{"compound": "VO₂", "system": "slab model of the (100) surface, about 9 Å thick, with Se for the outermost O", "method": "RPBE", "net moment [μB per atom]": 0.36}
{"compound": "cubic AlFe₃", "space_group": "Fm-3m", "measured": "saturation moment per atom 1.3 μB", "method": "DFT (r2SCAN)", "net moment [μB per atom]": 1.75}